DFT results

Task: estimate the DFT (r2SCAN) result for layered hexagonal (held flat) GaN with In on 16.7% of the cation sites (clamped to the wurtzite phase's (0001) plane at 0% biaxial strain, one quasi-random Ga40In8N48 cell) (remark: not checked against measurements).
Answer: energy referenced to the wurtzite film 542.1 meV per formula unit

Q: What does DFT (r2SCAN) give for layered hexagonal (held flat) AlN with Ca on 8.33% of the cation sites and Ti on 8.33% of the cation sites (clamped to the wurtzite phase's (0001) plane at -1% biaxial strain, one quasi-random Al40Ca4Ti4N48 cell) (remark: not checked against measurements)?
A: The energy referenced to the wurtzite film is 447.5 meV per formula unit.

Q: What does DFT-PBEsol give for magnesium and hafnium co-doped AlN, hexagonal BN-like polymorph with planarity enforced, 8.33% and 8.33% of cation sites respectively (epitaxially strained to the (0001) plane of the wurtzite phase at -2% biaxial strain, single Al40Mg4Hf4N48 SQS) (remark: not checked against measurements)?
A: The energy referenced to the wurtzite film is 439.7 meV per formula unit.

Task: estimate the DFT (r2SCAN) result for magnesium and titanium co-doped AlN, hexagonal BN-like polymorph with planarity enforced, 16.7% and 16.7% of cation sites respectively (epitaxially strained to the (0001) plane of the wurtzite phase at -3% biaxial strain, single Al32Mg8Ti8N48 SQS) (remark: not checked against measurements).
Answer: energy referenced to the wurtzite film 503.2 meV per formula unit

Task: estimate the DFT-PBEsol result for layered hexagonal (held flat) GaN with Zn on 16.7% of the cation sites and Si on 16.7% of the cation sites (clamped to the wurtzite phase's (0001) plane at -2% biaxial strain, one quasi-random Ga32Zn8Si8N48 cell) (remark: not checked against measurements).
Answer: energy referenced to the wurtzite film 604.6 meV per formula unit

Task: estimate the DFT (r2SCAN) result for Gd-substituted GaN in the layered hexagonal phase, kept flat, with Gd at 33.3% cation-site occupancy (epitaxially strained to the (0001) plane of the wurtzite phase at -2% biaxial strain, single Ga32Gd16N48 SQS) (remark: not checked against measurements).
Answer: energy referenced to the wurtzite film 387.4 meV per formula unit

Task: estimate the DFT (LDA) result for layered hexagonal (held flat) Al0.75Sc0.25N with O on 6.25% of anion sites and compensating vacancies on 2.08% of cation sites (epitaxially strained to the (0001) plane of the wurtzite phase at +2% biaxial strain, single Al35Sc12N45O3 SQS) (remark: not checked against measurements).
Answer: energy referenced to the wurtzite film 118.9 meV per formula unit

Q: What does DFT (LDA) give for layered hexagonal (held flat) GaN with Mg on 16.7% of the cation sites and Si on 16.7% of the cation sites (clamped to the wurtzite phase's (0001) plane at 0% biaxial strain, one quasi-random Ga32Mg8Si8N48 cell) (remark: not checked against measurements)?
A: The energy referenced to the wurtzite film is 517.2 meV per formula unit.

Q: What does HSE06 on r2SCAN+rVV10 geometries give for magnesium and hafnium co-doped AlN, hexagonal BN-like polymorph with planarity enforced, 16.7% and 16.7% of cation sites respectively (epitaxially strained to the (0001) plane of the wurtzite phase at +1% biaxial strain, single Al32Mg8Hf8N48 SQS) (remark: not checked against measurements)?
A: The energy referenced to the wurtzite film is 195.0 meV per formula unit.

Q: What does r2SCAN+rVV10 give for zinc and silicon co-doped AlN, hexagonal BN-like polymorph with planarity enforced, 16.7% and 16.7% of cation sites respectively (epitaxially strained to the (0001) plane of the wurtzite phase at +1% biaxial strain, single Al32Zn8Si8N48 SQS) (remark: not checked against measurements)?
A: The energy referenced to the wurtzite film is 445.2 meV per formula unit.

Task: estimate the r2SCAN+rVV10 result for layered hexagonal (held flat) GaN with Zn on 8.33% of the cation sites and Zr on 8.33% of the cation sites (clamped to the wurtzite phase's (0001) plane at 0% biaxial strain, one quasi-random Ga40Zn4Zr4N48 cell) (remark: not checked against measurements).
Answer: energy referenced to the wurtzite film 446.3 meV per formula unit

Task: estimate the DFT (LDA) result for Lu-substituted GaN in the layered hexagonal phase, kept flat, with Lu at 33.3% cation-site occupancy (epitaxially strained to the (0001) plane of the wurtzite phase at +2% biaxial strain, single Ga32Lu16N48 SQS) (remark: not checked against measurements).
Answer: energy referenced to the wurtzite film 240.5 meV per formula unit

Task: estimate the DFT (LDA) result for magnesium and zirconium co-doped AlN, hexagonal BN-like polymorph with planarity enforced, 16.7% and 16.7% of cation sites respectively (epitaxially strained to the (0001) plane of the wurtzite phase at +1% biaxial strain, single Al32Mg8Zr8N48 SQS) (remark: not checked against measurements).
Answer: energy referenced to the wurtzite film 157.1 meV per formula unit

Q: What does HSE06 on r2SCAN+rVV10 geometries give for In-substituted GaN in the layered hexagonal phase, kept flat, with In at 8.33% cation-site occupancy (epitaxially strained to the (0001) plane of the wurtzite phase at +3% biaxial strain, single Ga44In4N48 SQS) (remark: not checked against measurements)?
A: The energy referenced to the wurtzite film is 434.0 meV per formula unit.